With HSE06-D3(BJ)//r2SCAN+rVV10 with a ωB97M-V cluster correction, we obtain for the etch step (*O)SiF3 + FNO(g) → *ONO + SiF4(g) (FNO breaking the last Si-O back bond; once the site has reacted with 1 HF) on a-SiO2 surface at a coverage of 4.1 F nm⁻² (Si site with initial Si-F bond lengths of 1.56, 1.57 and 1.57 Å and Si-O of 1.61 Å, cleavage of the 1.61 Å bond, 1.45 nm² surface cell) (remark: not checked against measurements; one patch of a glass that a learned potential made; one site of one small amorphous model; the surface is metastable, as it has a lower form) a reactant adsorption energy (negative if bound) of -0.18 eV, a ΔE_rxn with reactants and products at infinite separation of -0.01 eV, a reaction energy before product desorption (relative to isolated reactants) of -0.24 eV and an energy required to desorb the volatile reaction product of 0.23 eV. Calculations on the reaction SiH3Cl(g) → SiH2Cl* + H* (dissociative adsorption) at two neighbouring rebonded atoms at a step's foot (bare Si and bare Si) on clean stepped Si(001)-2×1 with rebonded SB steps (4.73 nm² simulation cell) with HSE06-D3(BJ)//r2SCAN+rVV10 (remark: not checked against measurements; the steps were kept buckled, though a level form with spins is lower in some methods) yield an adsorption energy before reaction (negative if bound) of -0.61 eV. Calculations on the etch step (*N)2(*NH)SiF + H2O(g) → (*N)2SiF(OH)···*NH2 (H2O adding across the Si-N back bond (to *NH)) on β-Si3N4(0001) terminated with 6.0 NH2/nm² and 6.0 NH/nm² (in-plane supercell area: 1.50 nm2) with RPBE//r2SCAN+rVV10 (remark: not checked against measurements) yield an adsorption energy before reaction (negative if bound) of -0.15 eV and an E(product) − E(separated reactants) of 1.23 eV. Calculations on the reaction GeH2(g) + H* → GeH3* (insertion in a surface bond) at a surface Ge atom on H-covered Ge(110) (1.36 nm² cell) with ωB97M-V//r2SCAN+rVV10 with a CCSD(T) cluster correction (remark: not checked against measurements) yield an adsorption energy before reaction (negative if bound) of -0.73 eV and an energy of the product relative to the separated reactants of -2.20 eV. Calculations on the etch step (*Si)GeF3 + HF(g) → *SiH + GeF4(g) (HF breaking the last Ge-Si back bond; once the site has reacted with 2 F2) on Si0.5Ge0.5(100)-(2×1), with one F on each dimer atom (bonded neighbors of one Ge in the initial state: F (1.70 Å), F (1.74 Å), F (1.75 Å), Si (2.38 Å), lateral cell area 1.22 nm²) with HSE06-D3(BJ)//r2SCAN+rVV10 (remark: not checked against measurements; one random arrangement of the alloy) yield an adsorption energy before reaction (negative if bound) of -0.25 eV, a ΔE (separated reactants → separated products) of 0.02 eV, a ΔE from separated reactants to adsorbed products, prior to desorption of -0.40 eV and a desorption energy of the gaseous reaction product of 0.43 eV. With r2SCAN+rVV10, we obtain for the reaction O-H* + SiMe3(NMe2) → O-SiMe3* + HNMe2 (first ligand exchange) on amorphous HfO2 with 6.7 OH per nm² (1.19 nm² cell) (remark: not checked against measurements; one patch of a glass that a learned potential made) an adsorption energy before reaction (negative if bound) of -1.12 eV, an energy of the separated products relative to the separated reactants of -0.83 eV, an E(separated products, best site found) − E(separated reactants) of -1.02 eV, an energy of the adsorbed products relative to the separated reactants, before desorption of -1.48 eV and an energy cost of desorbing the gaseous product from the surface of 0.65 eV. Calculations on the etch step HBr(g) → Br (on 3 Au) + H (on 1 Au) (HBr breaking its H-Br bond) on clean Au(111) slab (in-plane supercell area: 1.16 nm2) with rev-vdW-DF2//r2SCAN+rVV10 (remark: not checked against measurements) yield an adsorption energy before reaction (negative if bound) of -0.24 eV and an E(product) − E(separated reactants) of -0.29 eV. With r2SCAN+rVV10, we obtain for the reaction SiH4(g) + H* → SiH3* + H2(g) (exchange with a surface group; the molecule's H atom bonds to the surface group's H atom, and the rest of the molecule stays on the surface) at a surface P atom on H-covered InP(001)-2×2 (one H on each dimer, 1.39 nm² cell) (remark: not checked against measurements) an adsorption energy before reaction (negative if bound) of -0.29 eV, an energy of the separated products relative to the separated reactants of 0.31 eV, an energy of the adsorbed products relative to the separated reactants, before desorption of 0.28 eV and an energy cost of desorbing the gaseous product from the surface of 0.03 eV. With RPBE//r2SCAN+rVV10, we obtain for the reaction Ru(dmbd)(CO)3 → Ru(dmbd)(CO)2* + CO* (dissociative adsorption; dmbd = 2,3-dimethylbutadiene) on clean tungsten (110) surface (1.13 nm² simulation cell) (remark: not checked against measurements) an adsorption energy before reaction (negative if bound) of -2.23 eV and an energy of the product relative to the separated reactants of -2.01 eV. With RPBE//r2SCAN+rVV10, we obtain for the reaction H2S → SH* + H* (dissociative adsorption) on amorphous InGaZnO4 with no terminating surface groups (computational cell spanning 1.16 nm^2) (remark: not checked against measurements; one patch of a glass that a learned potential made) a reactant adsorption energy (negative if bound) of -0.48 eV, an energy of reaction from isolated reactants to product of -1.43 eV and a reaction energy (from the separated reactants to the product, at the best site found) of -1.58 eV. Calculations on the reaction SiH2Cl2(g) → SiH2Cl* + Cl* (dissociative adsorption) at the two atoms of one dimer (bare Si and bare Si) on H-precovered Si(001)-(2×1), reaction site excepted, with one As atom in the subsurface directly under the site (2.36 nm² simulation cell) with r2SCAN+rVV10 (remark: not checked against measurements) yield an adsorption energy before reaction (negative if bound) of -0.37 eV and an energy of the product relative to the separated reactants of -1.52 eV. With rev-vdW-DF2//r2SCAN+rVV10, we obtain for the reaction H(g) + Cl* → HCl(g) (abstraction by a radical) at a surface C atom on otherwise H-covered 4H-SiC(000-1) (neighbouring C atom carrying H, lateral cell area 0.98 nm²) (remark: not checked against measurements) an adsorption energy before reaction (negative if bound) of -0.05 eV, an energy of the separated products relative to the separated reactants of -0.91 eV, an energy of the adsorbed products relative to the separated reactants, before desorption of -1.10 eV and an energy cost of desorbing the gaseous product from the surface of 0.19 eV. Calculations on the ligand transfer F* + HCl → Cl* + HF, which hands Cl to a top Hf atom (originally bonded to 6 F) on HfF4 surface with (100) orientation (in-plane supercell area: 1.52 nm2) with ωB97M-V//r2SCAN+rVV10 (remark: not checked against measurements) yield an adsorption energy before reaction (negative if bound) of -0.66 eV, a ΔE (separated reactants → separated products) of 0.22 eV, a ΔE from separated reactants to adsorbed products, prior to desorption of -0.27 eV and a desorption energy of the gaseous reaction product of 0.49 eV. Calculations on the etch step Cl2(g) → Cl (on 1 Al and 1 N) + Cl (on 1 Al) (Cl2 breaking its Cl-Cl bond) on bare (10-10) facet of AlN (in-plane supercell area: 0.93 nm2) with ωB97M-V//r2SCAN+rVV10 (remark: not checked against measurements) yield an adsorption energy before reaction (negative if bound) of -0.62 eV and an E(product) − E(separated reactants) of -3.15 eV.